compound & symmetry & case & method & remark & result \\
\hline
IGZO & P2/m & fluorine in an interstitial position (F$_\text{i}$), ordered-cation model, N↑ − N↓ equivalent to 2 μB at q = +1 and 1 μB at q = 0, q = 0 not in its lowest-energy configuration but a metastable one & r²SCAN & the same atoms are lower as another defect; one charge would lose its carrier to a band & mass-weighted lattice relaxation ΔQ between the +1 and 0 charge states 4.12 amu^½ Å; maximum displacement of any atom between the q = +1 and q = 0 geometries 0.42 Å \\
the reaction MoOF4* + BH2* → MoOF3* + BH2F* on Mo(110) & - & - & r²SCAN+rVV10//rev-vdW-DF2 & the same calculation in rev-vdW-DF2 missed its lab check & barrier height from the separately adsorbed reactants 1.06 eV \\
hydroxylated ($\bar{1}$11) face of monoclinic-phase HfO$_2$ bearing 2.3 terminal and 2.3 bridging OH groups per square nanometer & - & intact adsorbed MeCHO, adsorbed at a surface density of 0.76 × 10¹⁴ per cm² & r²SCAN on r²SCAN+rVV10 geometries & a bond of the surface opens & adsorbate-induced vacuum level shift relative to the adsorbate-free surface -0.04 eV \\
gallium arsenide & - & magnesium substitutional on gallium (Mg$_\text{Ga}$), under the most favourable growth conditions for the dopant, Δμ_Mg = -1.28 eV and Δμ_Ga = -0.85 eV relative to the elemental phases & r²SCAN with HSE06 band edges & not checked against measurements & formation energy in the -1 charge state with the Fermi level at the valence band maximum 1.10 eV; formation energy with the Fermi level at midgap 0.42 eV \\
methylated amorphous SiO2 (a model of SiOCH), with 2.8 Si-CH3 and 1.4 OH per nm² & - & reaction O-H* + Si(nPr)(OMe)3 → O-Si(nPr)(OMe)2* + MeOH (Si(nPr)(OMe)3 = trimethoxy(propyl)silane), 1.45 nm² cell & ωB97M-V//r²SCAN+rVV10 & not checked against measurements; one patch of a glass that a learned potential made; the slab may have a lower form & energy change of reaction from isolated reactants to adsorbed products -1.10 eV; reaction energy including product desorption, relative to the separated reactants -0.77 eV; energy required to desorb the gaseous product 0.34 eV \\
decomposition of surface-bound CH$_3$NC(CH$_3$)NC to surface-bound CH$_2$NC(CH$_3$)NC and hydrogen adatom on Ir(111) & - & - & r²SCAN+rVV10//rev-vdW-DF2 & not checked against measurements & ΔE of reaction with adsorbates at infinite separation -0.48 eV \\
otherwise clean Si(001)-2×1 & - & reaction H* + H* → H2(g) (recombinative desorption) at facing atoms of two dimer rows (Si-H and Si-H), 2.36 nm² cell & RPBE//r²SCAN+rVV10 & r2SCAN+rVV10 missed its lab check on barriers; a bare dimer is flat rather than buckled in some state; a spin crossing wasn't calculated; a state with two lone dangling bonds may have a lower, spin-polarized form; its electronic state is in doubt & activation energy E$_a$ 2.35 eV; reverse barrier from the adsorbed products 0.44 eV \\
TiCl$_3$ on the Si-terminated (021) facet of TiSi$_2$ in the C49 structure (axis convention a < c < b) & - & - & optB88-vdW//rev-vdW-DF2 & the same calculation in rev-vdW-DF2 missed its lab check; the surface itself rearranges & surface binding energy of the adsorbate, E$_b$ (negative if bound) -2.48 eV; energy of formation from Ti(s), HCl(g) and H$_2$(g) -5.39 eV \\
porous organosilicate glass (SiCOH) with two methyl groups to three Si (modelled as Si27C18O45H54) & - & reaction Si-CH3 + HCl → Si-Cl + CH4 of one molecule with one Si-CH3 bond, at one 1.83 Å bond picked as typical, with the attacked Si bonded to 3 O and 1 C, and the leaving C to 3 H and 1 Si at angles of 110°, 110° and 112° to the bond & transition-state theory on r²SCAN+rVV10 & not checked against measurements; the glass is a bond-switching model; may be several orders of magnitude too high; no tunnelling or back reaction & base-10 logarithm of the unimolecular rate constant in s⁻¹ for reaction of the pre-reactive complex at 25 °C -21.6; reaction rate per bond at 25 °C in equilibrium with a gas reservoir at 1 bar (log10 of the value in s⁻¹) -22.9 \\
SiH$_3$OH on W(110) & - & - & r²SCAN+rVV10//rev-vdW-DF2 & the same calculation in rev-vdW-DF2 missed its lab check on binding energies; some starts fell apart, so it may be short-lived & ΔG$_{ads}$ (harmonic approximation, 200 °C, 10 Pa) -2.08 eV; ΔG$_{ads}$ (harmonic approximation, 300 °C, 10 Pa) -1.82 eV; ΔG$_{ads}$ (harmonic approximation, 400 °C, 10 Pa) -1.55 eV \\
PbZnCa & P6$_3$/mmc & structure optimized with r2SCAN & HSE06 & - & ρ₀λ product along a (constant mean free path approximation) 99.8 ×10⁻¹⁶ Ω m²; resistivity–mean free path product for transport along c, constant-λ approximation 395 ×10⁻¹⁶ Ω m²; ρλ (constant λ, from direction-averaged σ) 133 ×10⁻¹⁶ Ω m² \\
amorphous In-Ga-Zn oxide (In:Ga:Zn = 2:1:2) & - & Zn atom (bonded to 4 O; 3.37 Å from the defect) at interstitial H (charge -1; as H on metal; nearest metals Zn at 1.8 Å, In at 1.9 Å, Zn at 2.4 Å, In at 3.3 Å and Zn at 3.4 Å) & HSE06 on r²SCAN geometries & such values missed their lab check; a learned potential made the glass; usually not the lowest form at this charge & ⁶⁷Zn NMR quadrupolar coupling parameter C_Q 17.1 MHz \\
bare Ru(0001) surface & - & reaction [C6H17N2Si]* + TiCl4 → Cl* + [C6H17N2Si]TiCl3* at a full inhibitor layer of bis(dimethylamino)dimethylsilane (bound by SiMe2(NMe2)2 → SiC6H17N2* + ½ H2; 1.9 per nm²), surface cell area 1.57 nm² & optB88-vdW//r²SCAN+rVV10 & not checked against measurements; from a constrained structure, not a true saddle; the adsorbed precursor is ionized, so this holds only at about one per cell & surface reaction barrier starting from the adsorbed state 0.44 eV \\
surface dissociation step Al(CH$_3$)$_3$Br* + * → Al(CH$_3$)$_3$* + Br* on Al/Sc-terminated Al$_3$Sc(111) & - & - & harmonic transition-state theory on rev-vdW-DF2 & this method missed its lab check on barriers & log10 of the reverse rate constant in s⁻¹ at 300 °C, per site at unit coverages 9.0 \\
cleavage of hydrogen from surface-bound CH$_3$CHCHN(CH$_2$)CH$_2$, with CH$_2$CHCHN(CH$_2$)CH$_2$ and H both staying adsorbed, on NiSi$_2$(111) terminated by silicon & - & - & harmonic transition-state theory on rev-vdW-DF2 & this method missed its lab check on barriers & log10(k$_f$/s⁻¹) at 200 °C 1.5; log10(k$_f$/s⁻¹) at 300 °C 3.6; log10(k$_f$/s⁻¹) at 400 °C 5.0; log10 of the reverse rate constant in s⁻¹ at 300 °C, per site at unit coverages 8.4 \\
In-Ga-Zn oxide (amorphous, 1:4:1 metal atomic ratio) & - & O atom (bonded to 2 In and 1 Ga; 3.99 Å from the defect) at an O vacancy holding one H (charge -1; as H on metal; the missing O was bonded to 1 In and 2 Ga; nearest metals Ga at 1.4 Å, In at 1.9 Å, Ga at 2.1 Å, In at 3.4 Å and Ga at 3.5 Å) & r²SCAN & not checked against measurements; a learned potential made the glass; metals trap two of the electrons, and in HSE06 such forms are almost never as stable as charge +1; without the cell's charged background, about 0.2 eV higher per unit of positive charge; with the core hole its sign may differ & initial-state chemical shift of the O 1s binding energy from its mean in the defect-free film -0.96 eV; initial-state O 1s core-level binding energy shift relative to the same atom in the defect-free structure -0.02 eV \\
Ti on Ru's site in amorphous Ru80P20 & - & mean over sites & RPBE on r²SCAN geometries & not checked against measurements; a learned potential made the glass; sites were chosen for an easy hop of the host's atom & E$_b$(solute–V_Ru), neighbouring pair, positive for attraction 0.18 eV; E$_m$ into a neighbouring V_Ru 0.34 eV \\
(0001) face of beta-Si$_3$N$_4$ carrying 6.0 NH$_2$ sites and 6.0 NH sites per nm² & - & band of the antisymmetric Si-C stretch of CH3 bonded to Si (mixed with the rock of CH3 bonded to Si; skeletal bend at Si bonded to two C, Cl and N; one mode per cell) at the reacting site after the step N-H* + SiMe3Cl → N-SiMe2Cl* + CH4, 1.5 nm² surface cell & HSE06-D3(BJ) & not checked against measurements; the product may have lower forms & IR band intensity per simulation cell (electric field along the surface normal) 2.6 km/mol \\
(10$\bar{1}$1) facet of Ni$_2$Al$_3$, Al-terminated, with adsorbed Al atoms & - & supercell area of 1.21 nm² & rev-vdW-DF2 & not checked against measurements; the program warned about an electronic state & mean formation energy per adsorbate under Al-rich conditions (μ_Al of the bulk solid) at 6.6 nm⁻² -0.08 eV; mean formation energy per adsorbate under Al-rich conditions (μ_Al of the bulk solid) at 8.3 nm⁻² -0.08 eV; mean formation energy per adsorbate under Al-rich conditions (μ_Al of the bulk solid) at 10.8 nm⁻² -0.07 eV; mean formation energy per adsorbate under Al-rich conditions (μ_Al of the bulk solid) at 12.4 nm⁻² -0.07 eV \\
gas-phase ion-pair formation e⁻ + In(C5Me5)Me → InMe⁺ + C5Me5⁻ + e⁻ & - & - & ωB97M-V//ωB97X-D3(BJ) & not checked against measurements & thermochemical threshold at 0 K 7.08 eV \\
gas-phase insertion MoH2Cp2 + SiCl2 → MoH(SiHCl2)Cp2 & - & - & transition-state theory with Eckart tunneling on ωB97M-V//ωB97X-D3(BJ) & this method missed its lab check on rates; part of the path wasn't followed, so the barrier may be higher; may be far slower at low pressure & log10 of the high-pressure-limit rate constant (cm³ molecule⁻¹ s⁻¹) at 100 °C -18.1; log10 of the high-pressure-limit rate constant (cm³ molecule⁻¹ s⁻¹) at 200 °C -17.4; log10 of the high-pressure-limit rate constant (cm³ molecule⁻¹ s⁻¹) at 300 °C -16.9; log10 of the high-pressure-limit rate constant (cm³ molecule⁻¹ s⁻¹) at 400 °C -16.6 \\
reaction HfF$_2$(OH)(g) → HfF$_2$(g) + OH(g) & - & - & B2GP-PLYP-D3(BJ)//ωB97X-D3(BJ) & not checked against measurements; the spin-orbit correction may lower a closed shell slightly too much & 0 K bond dissociation energy 5.57 eV \\
aqueous conversion of [Pb(C2H7NO)(H2O)4]²⁺ (distorted pentagonal pyramidal, singlet, ligand bound by 1 alcohol OH and 1 amine N, protonated at coordinated alcohol O) to [Pb(C2H7NO)(H2O)2]²⁺ (seesaw, singlet, ligand bound by 1 alcohol OH and 1 amine N, protonated at coordinated alcohol O) & - & balanced by liquid water; ligand, in any protonation state: ethanolamine & PBE0-D3(BJ)/SMD//B3LYP-D4 with no outer waters & not checked against measurements & ΔG° at 25 °C -9.4 kJ mol⁻¹ \\
the reaction CH2CCCCH2* → CH2CC* + CH2C* on Sc/Si-terminated ScSi(010) (axes c < a < b) & - & - & harmonic transition-state theory on RPBE//rev-vdW-DF2 & - & log10(k$_f$/s⁻¹) at 200 °C -2.1; log10(k$_f$/s⁻¹) at 300 °C 0.5; log10(k$_f$/s⁻¹) at 400 °C 2.3; log10 of the reverse rate constant in s⁻¹ at 300 °C, per site at unit coverages 3.0; log10 of the reactive sticking probability at 300 °C 0.0 \\
Rh(CH$_2$CHCH$_2$)$_3$(ads) → Rh(CH$_2$CHCH$_2$)$_2$(ads) + CH$_2$CHCH$_2$(ads) on O-covered Rh(111), initial O coverage 10.2 atoms nm⁻² & - & supercell area of 1.57 nm² & rev-vdW-DF2 & this method missed its lab check on clean surfaces' barriers; the path may rise further; any barrier to entering the layer is left out; only an estimate, as no saddle converged & transition-state energy referenced to the vapor-phase reactant -1.17 eV \\
Σ51 (551)[1-10] symmetric tilt grain boundary in diamond-cubic Ge & - & - & r²SCAN & not checked against measurements & work of separation relative to the crystal's relaxed free surfaces 2.05 J m-2; energy per unit area to cleave the defect-free crystal along the boundary planes 2.46 J m-2 \\
ZnF$_2$(110) with an extra ZnF$_2$ formula unit & - & reaction Zn(acac)* + F* → ZnF(acac)(g) at the added Zn atom (originally bonded to 5 F), 1.65 nm² supercell & ωB97M-V//r²SCAN+rVV10 & not checked against measurements & ΔE$_{des}$ of the etch product 2.80 eV \\
MeSH adsorbed on 4H-SiC(0001), with one OH on each top Si atom & - & 1.02 intact molecules per nm² & r²SCAN+rVV10 & not checked against measurements; an idealized termination & adsorption energy, negative when adsorption is favourable -0.31 eV \\
dissociative electron ionisation of an isolated SbO(OH)$_2$ molecule into SbO(OH)⁺, neutral OH and 2 outgoing electrons & - & - & PBE0-D3(BJ)//ωB97X-D3(BJ) & not checked against measurements & thermochemical threshold at 0 K 11.56 eV \\
InAs (F-43m) with C on 3.7% of the In sites (6.6×10²⁰ cm⁻³) & - & periodic array of neutral dopants, at the undoped r2SCAN+rVV10 lattice, site symmetry -43m & r²SCAN & not checked against measurements & mean bond distance between the carbon atom and its first neighbours 2.163 Å; magnitude of the C off-centring from the lattice site 0.00 Å; average distance from the original host atom to its nearest neighbors before substitution 2.634 Å \\
Ru2Al3 & I4/mmm & Si on Ru's site & LAK + defect scattering theory & not checked against measurements & orientationally averaged specific residual resistivity (dilute limit) 57.9 μΩ cm per at.% \\
organosilica glass (SiCOH) with equimolar CH3 and Si (model composition Si$_{22}$C$_{22}$O$_{33}$H$_{66}$) & - & one He atom, at the bottleneck of one simulation cell, centered 1.33 Å from the nearest atom of the unperturbed glass, shortest guest–host contact He···H 2.20 Å & r²SCAN on r²SCAN+rVV10 geometries & not checked against measurements; the glass is a bond-switching model & energy barrier for permeation from the gas phase to the highest saddle point on the most favourable path through the glass 0.24 eV; E$_{TS}$ − E$_{min}$ for diffusion (TS: highest point of the easiest path through the glass, min: lowest-energy site) 0.23 eV \\